solid Zn(C11H22N2OPS)2 (C11H22N2OPS has SMILES CC(C)P([S-])(=NC(=O)N1CCCC1)C(C)C), 2 formula units per primitive cell of the P-1 molecular crystal
functional: r2SCAN-D4//rev-vdW-DF2
remark: the same calculation in rev-vdW-DF2 missed its lab check on differences between like compounds; melting and decomposition are ignored; this method overstates metal-organics' vapor pressures, on average over tenfold; a very soft mode may overstate the entropy and pressure
log10 of the 225 °C saturation vapor pressure in Pa: 3.2
log10 of the 275 °C saturation vapor pressure in Pa: 4.9
log10 of the 325 °C saturation vapor pressure in Pa: 6.2

amorphous SiO2 with 2.1 OSiMe3 and 2.1 OH per nm², one impact of a neutral 25 eV Ar atom, incident along the normal, on a line that passes 1.65 Å from H 1.5 Å above the top and 0.92 Å from O 1.2 Å below the top, slab at 0 K, at the moment of the greatest force on the projectile
functional: HSE06 on r2SCAN geometries
remark: not checked against measurements; one trajectory, not a mean; a learned potential made the glass
potential energy change ΔE_pot from the resting slab and far-off projectile: 6.96 eV

TiAlN2 [I41/amd], Ir diffusion by exchange with a vacancy, ordered alloy, substitutional on the N site, paired with a N vacancy
functional: r2SCAN
net Bader charge of the Ir atom in the transition state: -2.11 e
Ir magnetic moment at the saddle point: 0.01 μB
defect relaxation volume in the saddle-point configuration: 23.1 Å³
minimum Ir-N distance at the transition state: 2.03 Å
minimum Ir-Al distance at the transition state: 2.23 Å
minimum Ir-Ti distance at the transition state: 2.26 Å

cubic Y2O3 [Ia-3], Ni on Y's site, charge -2, spin 1/2, on the Y site with 6 O at a mean 2.28 Å, about C1 symmetry, nucleus: Y with 6 O at 2.22 to 2.33 Å, 3.24 Å from the atom with the most spin
functional: HSE06
remark: hardly checked against measurements for such a metal; the isotropic part lacks core polarization
isotropic HFCC of ⁸⁹Y: 3.33 MHz
A_dip(⁸⁹Y) (A∥ = A_iso + 2A_dip): 0.17 MHz

a Ge dangling bond (backed by three O) near the interface of nitrided GeO2 on Ge(001), 5.1 Å into the amorphous GeO2 from interface 1, total charge 0, reaction: Ge• + H2O → Ge-OH + H
functional: r2SCAN+rVV10 + transition-state theory with a kT/h prefactor
remark: one path at one site in one model; the released atom ends up bonded, not free; not checked against measurements
base-10 logarithm of the zero-point-corrected forward rate in s⁻¹ at 125 °C: -4.8
base-10 logarithm of the zero-point-corrected forward rate in s⁻¹ at 400 °C: 2.7
log10 of the reverse-reaction rate per second with zero-point vibrational energy correction, 125 °C: -5.0
log10 of the reverse-reaction rate per second with zero-point vibrational energy correction, 400 °C: 2.5

Si (Fd-3m) with Mn on 0.781% of the Si sites (3.9×10²⁰ cm⁻³), periodic array of neutral dopants, at the undoped r2SCAN lattice, no spin-orbit coupling
functional: LAK on r2SCAN geometries
remark: not checked against measurements
scattering potential of the dopant for conduction electrons (product of cell volume and r.m.s. matrix element, wave vector change 0.58 Å⁻¹, 0.04 eV from the band edge): 22 eV Å³

AlN, vacancy-Si pair (V_Al–Si_Al), charge 0, spin 1, about C1 symmetry, nucleus: Al with 4 N at 1.86 to 1.92 Å, 5.03 Å from the atom with the most spin
functional: PBEsol on HSE06 geometries
remark: the isotropic part lacks core polarization
isotropic component of the aluminum-27 hyperfine interaction: -11.7 MHz
²⁷Al anisotropic hyperfine constant b (A∥ = a + 2b): 0.56 MHz

hydrolysis of the Ge–O bond of Ge(OH)F2-OSiH3 (a cluster model of SiGe oxide) in aqueous solution, 3 additional explicit water molecules, pure water, associative mechanism
functional: PBE0-D3(BJ)/SMD//B3LYP-D4
remark: this method missed its lab check; no saddle was found, so a constrained structure stands in for it; in ωB97M-V/SMD it lies below a neighboring minimum, so is no barrier from that side
ΔG_TS1 relative to the sum of the isolated reactants (Ge–O bond making, T = 25 °C): 15.1 kJ/mol

HF2⁻ attack on a TaO(OH)2-OTaO(OH)2 cluster representing Ta2O5 with Ta–O bond rupture in aqueous medium, with 2 extra explicit water molecules and 1 M etchant, route where the new group first attaches to the metal
functional: B3LYP-D4/C-PCM
remark: this method missed its lab check; the metal has fewer neighbors than in many solids, so may react far more easily than its film; the metal may hold too few waters; ωB97M-V's barriers on metals are below measured ones; forms with a further bridge, which can be much lower, were left out
Gibbs energy change at 25 °C on going from the structure at the foot of the ωB97M-V barrier to the one at its top: 68.1 kJ/mol

amorphous indium-zinc oxide (2:1 In:Zn), Zn atom (bonded to 5 O; 3.07 Å from the defect) at interstitial H (charge +1; as a hydroxyl; nearest metals Zn at 2.4 Å, In at 2.5 Å, Zn at 2.5 Å, In at 2.9 Å and Zn at 3.1 Å)
functional: LAK on r2SCAN geometries
remark: such values missed their lab check; a learned potential made the glass; the sign means little, as η is near 1
C_Q (e²qQ/h) of ⁶⁷Zn: -17.1 MHz

amorphous Ga-Zn oxide (Ga:Zn = 2:1), Ga atom (bonded to 4 O at 1.80 to 1.94 Å), defect-free, quenched sample 6
functional: LAK on r2SCAN geometries
remark: such values missed their lab check; a learned potential made the glass
nuclear quadrupole coupling constant C_Q of ⁷¹Ga: 20.8 MHz

intact Si-N bond near the Si3N4/Si interface on the (001) face, 1.8 Å into the amorphous Si3N4 from interface 1, total charge 0, reaction: among the atoms of Si-N + H2O, a step that breaks Si-N and O-H and forms Si-O and N-H
functional: RPBE
remark: one path at one site in one model; a more direct path may be much lower; not checked against measurements
TS energy referenced to the separated reactants, neutral site and gas-phase H2O: 2.09 eV

Al2SiO5 in the amorphous state, reaction Al-O + H2 → Al-H + H-O of one molecule with one Al-O bond, for one representative 1.76 Å Al–O bond, attacked Al coordinated by 4 O, leaving O by 3 Al, at 114° and 128° to the breaking bond
functional: rev-vdW-DF2 on r2SCAN+rVV10 geometries
remark: the same calculation in r2SCAN+rVV10 missed its lab check on reaction energies; a learned potential made the glass; the search is unsure in glasses with a metal; the attacked bond doesn't fully break
energy of reaction from the separated gas molecule and glass, negative when energetically favored: 2.04 eV

the gas-phase reaction Rh(OAc)3 → Rh(OAc)2 + OAc
functional: CCSD(T)//PBE0-D3(BJ)
remark: not checked against measurements; the program warned about an electronic state
BDE at 298 K: 313.3 kJ/mol

diamond-cubic Ge [Fd-3m], C on Ge's site next to interstitial H, at the measured lattice, charge 0, spin 1/2, about C3v symmetry, nucleus: C with 1 H at 1.11 Å and 3 Ge at 2.05 to 2.06 Å, part of the defect, 3.28 Å from the atom with the most spin
functional: r2SCAN on HSE06 geometries
spin-up minus spin-down electron count in the atom's Voronoi cell: 0.072 electrons

gas-phase ligand exchange CrO2Cl2 + Al(N(CH3)2)3 → CrO2(N(CH3)2)Cl + Al(N(CH3)2)2Cl
functional: PW6B95-D3(BJ)//ωB97X-D3(BJ)
remark: not checked against measurements; part of the path wasn't followed, so the barrier may be higher
enthalpy of activation at 298 K (singlet pathway, from separated reactants): -33.0 kJ/mol

gas-phase conversion of Mo(OH)2Cl2 to Mo(OH)3Cl via protonolysis by H2O with release of HCl
functional: transition-state theory with Eckart tunneling on r2SCAN-D4//ωB97X-D3(BJ)
remark: the same calculation in ωB97M-V missed its lab check on rates; overstated, as the saddle lies below the reactants
log10 rate constant (cm3 molecule-1 s-1, 100 °C, high-P limit): -14.2
log10 rate constant (cm3 molecule-1 s-1, 200 °C, high-P limit): -13.3
log10 rate constant (cm3 molecule-1 s-1, 300 °C, high-P limit): -12.9
log10 rate constant (cm3 molecule-1 s-1, 400 °C, high-P limit): -12.8

hydroxylated (0001) slab of hexagonal La2O3 (OH coverage: 10.0 nm⁻²), Cl atom (bonded to La of the surface; accepting 4 H bonds from O; one of 2 alike) of reacted SiH2Cl2 (split into SiH2 (on O) and 2 × Cl (on La)), adsorbed at a surface density of 0.83 × 10¹⁴ per cm²
functional: PBEsol ΔSCF on r2SCAN+rVV10 geometries
remark: its lab check passed, but had no case like this; one of several forms of this termination; the surface is metastable, as it has a lower form; other products may be lower; a little less sure, as it converged slowly
Cl 2p3/2 binding energy (referenced to the vacuum level of the adsorbate-free surface, calibrated to one measured line): 201.93 eV

polar orthorhombic (Pca21) Hf0.5Zr0.5O2 with Si on 3.12% of the cation sites and Ce on 3.12% of the cation sites, stress-free, one quasi-random Hf15Zr15SiCeO64 cell, uniform polarization reversal with oxygen crossing the cation planes, through Pbcm
functional: LDA
remark: the same calculation in r2SCAN+rVV10 missed its lab check; real films switch at far lower fields
intrinsic switching field from the maximum slope of the energy path, forward: 23.5 MV/cm
Ec,int from the path's maximum slope, backward direction: 19.4 MV/cm

gaseous Co(CO)(NO)(NMe3), name: carbonyl(nitrosyl)(trimethylamine)cobalt
functional: binary-encounter-Bethe (BEB) theory on G0W0 levels//ωB97X-D3(BJ)
remark: not checked against measurements; spin-contaminated
maximum total electron-impact ionization cross section: 22.1 Å²
electron energy at which the ionization cross section peaks: 88 eV

interface-adjacent O vacancy for o-Hf0.5Zr0.5O2(100) on a-Al2O3, distance from interface 2 into o-Hf0.5Zr0.5O2: 5.8 Å, site bonded to 2 hafnium and 1 zirconium atoms
functional: TASK
remark: one site in one model; shallow levels aren't counted
lowest-formation-energy charge state at the VBM of orthorhombic Hf0.5Zr0.5O2: 2 e
most stable charge state for EF at the conduction band minimum of orthorhombic Hf0.5Zr0.5O2: 0.00 e

RuTi [Pm-3m], one C atom captured by the Ru monovacancy, C with 1 Ru and 4 Ti neighbors, incl. Ru vacancy formation, μ_C from CH4 with H2 as product, μ_Ru from pure Ru
functional: r2SCAN
remark: not checked against measurements
heat of solution without zero-point correction: 4.69 eV
E_sol (with ZPE): 4.13 eV

gas-phase dissociation BCl2(OSiMe3) → BCl2 + OSiMe3
functional: CCSD(T)//ωB97X-D3(BJ)
remark: not checked against measurements
bond dissociation energy at 0 K: 6.56 eV

amorphous indium-gallium oxide (2:1 In:Ga), O atom (bonded to 3 In; 2.69 Å from the defect) at an O vacancy (charge +2; the missing O was bonded to 2 In and 1 Ga; nearest metals In at 2.2 Å, In at 2.2 Å, Ga at 2.9 Å, In at 3.1 Å and Ga at 3.2 Å)
functional: r2SCAN
remark: not checked against measurements; a learned potential made the glass; without the cell's charged background, about 0.2 eV higher per unit of positive charge; with the core hole its sign may differ
initial-state O 1s core-level binding energy shift relative to the O average in the defect-free film: 0.10 eV
ΔEB(O 1s, initial state) with respect to the same site in the defect-free cell: 0.14 eV